Computed values

We ran rev-vdW-DF2 on the band of the bend of OH bonded to Si (mixed with the Si-O stretch of OH bonded to Si; motion of the slab's own bonds; the higher in wavenumber of 2 such; one mode per cell) at the reacting site after the step O-H* + O-SiMe2(NMe2)* → (O)2SiMe2* + HNMe2 (earlier: SiMe2(NMe2)2 binds at O-H and loses NMe2 as HNMe2) on amorphous SiO2 with 4.1 OH per nm² (1.5 nm² cell) (remark: not checked against measurements; one small patch, and a learned potential made the glass; the product may have lower forms) and found that its infrared intensity (per cell, field normal to the surface) is 26 km/mol.
When an O atom (bonded to 1 In, 1 Ga and 2 Zn; 3.85 Å from the defect) at interstitial H (charge +1; as a hydroxyl; nearest metals Ga at 2.4 Å, In at 2.7 Å, Zn at 2.9 Å, In at 2.9 Å and Zn at 3.2 Å) in low-density a-InGaZnO4 (ρ = 4.75 g/cm³) is calculated with DFT (r2SCAN) (remark: not checked against measurements; a learned potential made the glass; without the cell's charged background, about 0.2 eV higher per unit of positive charge; with the core hole its sign may differ), the initial-state O 1s binding-energy shift (relative to its element's mean in the defect-free film) is 0.61 eV and the initial-state O 1s binding-energy shift (relative to the same atom without the defect) is 0.52 eV.
We ran RPBE ΔSCF on r2SCAN+rVV10 geometries on an O atom (bonded to O, and to 2 Ru of the surface) of intact adsorbed O2 on Ru(0001)-(2×2) with 0.25 ML of O in hcp sites (coverage 0.99 × 10¹⁴ cm⁻²) (remark: at best metastable, as a reacted form is lower) and found that its core-level O 1s binding energy (from the Fermi level, calibrated to one measured line) is 531.24 eV.
When a free-standing (100) film of 6 cation layers cut from monoclinic (P21/c) HfO2 (at +1.5% biaxial strain, bare) is calculated with r2SCAN+rVV10 (remark: the same calculation in HSE06 missed its lab check; the k-mesh can miss a band edge), the ionisation energy (from the bulk band edge, mean of both faces) is 8.00 eV.
When the gas-phase electron-impact dissociative ionization Os(OH) + e⁻ → Os⁺ + OH + 2e⁻ is calculated with PBE0-D3(BJ)//ωB97X-D3(BJ) (remark: not checked against measurements; includes a large, rough spin-orbit shift), the thermochemical threshold energy at 0 K is 11.90 eV.